Simulation summary

crystal, space group, system, functional, remark, electron effective mass [m0]
Mg2HgZnS4, P3m1, -, GLLB-SC, -, 0.24
ordered Sr₀.₅Ba₀.₅O₂, "C2/m, #12", -, MVS, -, 0.58
Mg₂PbSiAs₄, "I4̄, #82", -, GGA-PBEsol, doubtful, 0.07
Ga₆P₄AsSb, "P3m1, #156", -, HSE, -, 0.19
Al₄P₃N, "R3m, #160", -, GGA-PBEsol, -, 0.18
Ba₃Hf₂ZrO₉, "P3̄m1, #164", -, r²SCAN, -, 0.50
MgSnTeO6, P312, -, PBEsol+D3(BJ)+U, -, 0.31
ordered CdBe₂S₁.₅Se₁.₅, "P3m1, #156", -, r²SCAN+rVV10, -, 0.30
NaScBi₂O₆, "R3, #146", -, r²SCAN+D3(BJ), -, 0.51
PbZnHg₂S₄, "I4̄2m, #121", -, DFT-LDA, -, 0.38
Pb₃Zn₂Te₅, "I4̄m2, #119", -, TASK, -, 1.44
Ga5AlP4Sb2, Pmm2, -, r²SCAN, doubtful, 0.17
BaMnZnF6, P312, -, rMS-RPBEl, -, 0.57
K₄CdAs₂, "R3̄m, #166", under an applied pressure of 4 GPa, optB88-vdW, -, 0.25
Sr₂HfSe₄, "I4/mmm, #139", -, r²SCAN, doubtful, 0.23
K₂CdSiS₃Te, "Cm, #8", -, DFT-LDA, -, 0.24
ordered BaS₀.₂₅Se₀.₇₅, "P4/mmm, #123", -, HLE16, doubtful, 0.62
TaNS, "R3̄m, #166", -, optPBE-vdW, -, 0.48
ordered InBr₀.₇₅Cl₀.₂₅, "Cm, #8", -, r²SCAN, -, 0.26
Cs₂HgS₂, "I4/mmm, #139", -, r²SCAN, -, 0.52
Ag₂SOH₂, "Pmn2₁, #31", -, rev-vdW-DF2, -, 1.13
CsAgSi2, P42/mmc, -, vdW-DF2, -, 0.32
InAlO₃, "Cmc2₁, #36", -, r²SCAN+D3(BJ), -, 0.32
LiScAuAl, F-43m, -, HSE, -, 0.66
Na2GaF5, P4/mmm, -, GGA-PBEsol, -, 0.58
ordered LiSr₀.₅Ca₀.₅Sb, "P3̄m1, #164", -, r²SCAN, -, 0.40
AuInS₂, "R3̄m, #166", -, rMGGAC, doubtful, 0.34
SrCa₄CdS₆, "C2/m, #12", -, TASK, doubtful, 0.50
Cu₂CdSiTe₂S₂, "Fmm2, #42", -, r²SCAN, doubtful, 0.19
Mg2Cd3STe4, R3m, -, GGA-PBEsol, -, 0.11
Sr₂AuO₂Br, "R3̄m, #166", -, GGA-PBEsol, -, 0.59
Rb₄H₂O₂BrCl, "Pm, #6", -, EV93, -, 0.45